{"compound": "Ta5Rh", "space_group": "P4/mmm", "system": "(110) surface, 9.2 Å film", "method": "r2SCAN meta-GGA", "specific surface energy [J/m2]": 2.64}
{"compound": "potassium platinum fluoride (KPtF6)", "space_group": "R-3", "system": "(11-20) slab, t_film = 3.7 Å", "method": "N12", "remark": "doubtful: it includes the strain energy of another functional's geometry", "specific surface energy [J/m2]": 0.03}